Computed values

When WC-type hafnium monosulfide is calculated with HSE06, the DOS within ~0.2 eV of EF is 0.047 states/eV per atom.